| Crystal | System | Functional | Remark | Result |
|---|---|---|---|---|
| a-InGaZnO (In:Ga:Zn = 4:2:3) | nearest metal to an H on metal at an O vacancy holding one H (charge -1; with two electrons trapped on metals) | HSE06 ΔSCF on r2SCAN geometries | not checked against measurements; a learned potential made the glass; most sites may ionize in a larger cell; some sites include a lasting rearrangement of the glass; most sites are probably less stable than at charge +1 | In 3d ΔBE spread (1σ over the 5 selected sites that are In) 0.33 eV |
| a-InGaZnO (In:Ga:Zn = 3:2:1) | metal with a share of the trapped electrons at interstitial H (charge -1; with two electrons trapped on metals) | r2SCAN ΔSCF | not checked against measurements; a learned potential made the glass; some sites may ionize in a larger cell; most sites include a lasting rearrangement of the glass; most sites are probably less stable than at charge +1 | In 3d ΔBE spread (1σ over the 15 selected sites that are In) 0.25 eV |
| a-InGaZnO (In:Ga:Zn = 5:1:3) | metal with a share of the trapped electrons at an O vacancy holding one H (charge -1; with two electrons trapped on metals) | HSE06 ΔSCF on r2SCAN geometries | not checked against measurements; a learned potential made the glass; most sites may ionize in a larger cell; most sites are probably less stable than at charge +1 | In 3d ΔBE spread (1σ over the 10 selected sites that are In) 0.17 eV |
| a-InGaZnO (In:Ga:Zn = 10:1:1) | metal atom (of those within 4 Å) whose 1s level changes most at interstitial H (charge +1) | r2SCAN ΔSCF | not checked against measurements; a learned potential made the glass; some sites aren't minima in HSE06; some sites include a lasting rearrangement of the glass | In 3d ΔBE spread (1σ over the 10 selected sites that are In) 0.26 eV |
| amorphous phase of InGaZnO4 (3 K/ps quench) | nearest metal to an H on metal at an O vacancy holding one H (charge -1; with two electrons trapped on metals) | r2SCAN ΔSCF | not checked against measurements; a learned potential made the glass; most sites may ionize in a larger cell; most sites are probably less stable than at charge +1 | In 3d ΔBE spread (1σ over the 5 selected sites that are In) 0.30 eV |
| amorphous In-Zn oxide (In:Zn = 2:1) | metal with a share of the trapped electrons at interstitial H (charge -1; with two electrons trapped on metals) | r2SCAN ΔSCF | not checked against measurements; a learned potential made the glass; most sites may ionize in a larger cell; some sites aren't minima in HSE06; most sites include a lasting rearrangement of the glass; most sites are probably less stable than at charge +1 | In 3d ΔBE spread (1σ over the 13 selected sites that are In) 0.21 eV |
| amorphous In-Ga-Zn oxide (In:Ga:Zn = 1:1:2) | metal with a share of the trapped electrons at interstitial H (charge -1; with two electrons trapped on metals) | LAK ΔSCF on r2SCAN geometries | not checked against measurements; a learned potential made the glass; some sites may ionize in a larger cell; some sites aren't minima in HSE06; most sites include a lasting rearrangement of the glass; most sites are probably less stable than at charge +1 | In 3d ΔBE spread (1σ over the 20 selected sites that are In) 0.29 eV |
| amorphous In-Zn oxide (In:Zn = 5:1) | metal atom (of those within 4 Å) whose 1s level changes most at an O vacancy (charge +2) | LAK ΔSCF on r2SCAN geometries | not checked against measurements; a learned potential made the glass; some sites aren't minima in HSE06; some sites include a lasting rearrangement of the glass | In 3d ΔBE spread (1σ over the 7 selected sites that are In) 0.26 eV |
| amorphous In-Ga-Zn oxide (In:Ga:Zn = 5:1:6) | metal atom (of those within 4 Å) whose 1s level changes most at interstitial H (charge +1) | HSE06 ΔSCF on r2SCAN geometries | not checked against measurements; a learned potential made the glass; some sites include a lasting rearrangement of the glass | In 3d ΔBE spread (1σ over the 8 selected sites that are In) 0.34 eV; Zn 2p ΔBE spread (1σ over the 8 selected sites that are Zn) 0.36 eV |
| amorphous In-Zn oxide (In:Zn = 1:1) | metal atom (of those within 4 Å) whose 1s level changes most at interstitial H (charge +1) | r2SCAN ΔSCF | not checked against measurements; a learned potential made the glass; most sites include a lasting rearrangement of the glass | In 3d ΔBE spread (1σ over the 8 selected sites that are In) 0.13 eV |
| a-InGaZnO (In:Ga:Zn = 2:1:2) | metal atom (of those within 4 Å) whose 1s level changes most at an O vacancy (charge +2) | r2SCAN ΔSCF | not checked against measurements; a learned potential made the glass; some sites include a lasting rearrangement of the glass | In 3d ΔBE spread (1σ over the 9 selected sites that are In) 0.21 eV; Zn 2p ΔBE spread (1σ over the 5 selected sites that are Zn) 0.57 eV |
| non-crystalline In-Zn oxide of metal composition In:Zn = 1:3 | metal with a share of the trapped electrons at interstitial H (charge -1; with two electrons trapped on metals) | r2SCAN ΔSCF | not checked against measurements; a learned potential made the glass; most sites may ionize in a larger cell; some sites include a lasting rearrangement of the glass; most sites are probably less stable than at charge +1 | In 3d ΔBE spread (1σ over the 14 selected sites that are In) 0.19 eV; Zn 2p ΔBE spread (1σ over the 9 selected sites that are Zn) 0.27 eV |